Calculated properties

| Crystal | Symmetry | Method | Result |
|---|---|---|---|
| RuCo<sub>2</sub>Y<sub>2</sub> | C2/c | r2SCAN | average Bader charge of Y 1.55 e; average Bader charge of Co -0.87 e; average Bader charge of Ru -1.38 e |
| GaMg<sub>3</sub>Ba | P2<sub>1</sub>/m | r2SCAN | average Bader charge of Ba 0.99 e; average Bader charge of Mg 0.73 e; average Bader charge of Ga -3.18 e |
| ZrLaTe<sub>3</sub> | C2/m | r²SCAN+rVV10 | average Bader charge of La 1.64 e; average Bader charge of Zr 1.60 e; average Bader charge of Te -1.08 e |
| C<sub>8</sub>H<sub>8</sub>BrNO | P-1 | r²SCAN+rVV10 | average Bader charge of C 0.06 e; average Bader charge of H 0.14 e; average Bader charge of O -0.78 e; average Bader charge of N -0.69 e; average Bader charge of Br -0.08 e |
| NH₄F·NH₃ | Pca2₁, #29 | r²SCAN+rVV10 | average Bader charge of N -1.25 e; average Bader charge of H 0.48 e; average Bader charge of F -0.82 e |
| Bi<sub>4</sub>Au<sub>3</sub>AgBa<sub>2</sub> | P-4m2 | r²SCAN+rVV10 | average Bader charge of Ba 1.34 e; average Bader charge of Ag -0.18 e; average Bader charge of Au -0.80 e; average Bader charge of Bi -0.03 e |
| CrSeO<sub>3</sub>F | P-1 | r²SCAN+U | average Bader charge of Cr 2.00 e; average Bader charge of Se 2.12 e; average Bader charge of O -1.13 e; average Bader charge of F -0.74 e |
| C<sub>2</sub>H<sub>6</sub>BiN<sub>9</sub>OS | P-1 | r²SCAN+rVV10 | average Bader charge of Bi 1.98 e; average Bader charge of C -0.19 e; average Bader charge of O -1.31 e; average Bader charge of N -0.23 e; average Bader charge of H 0.09 e; average Bader charge of S 1.25 e |